## CuAl₅Se₈ in F4̄3m, No. 216
r²SCAN results
crystal density: 4.70 g/cm³
formation energy with respect to competing phases: 30 meV/atom
cohesion energy: 3.91 eV atom⁻¹

## Ag₂In₂SeS₃ in C2, No. 5
r2SCAN+rVV10 results
crystal density: 5.15 g/cm³
formation energy with respect to competing phases: 7 meV/atom
cohesion energy: 3.48 eV atom⁻¹

## UZr₂N₃ in Pnma, No. 62
r²SCAN results
crystal density: 9.94 g/cm³
formation energy with respect to competing phases: 43 meV/atom
cohesion energy: 7.00 eV atom⁻¹
D(E_F): 0.42 per eV per atom

## Er₂Mo₂C₃ in C2/m, No. 12
r²SCAN results
crystal density: 9.24 g/cm³
formation energy with respect to competing phases: -59 meV/atom
D(E_F): 0.22 per eV per atom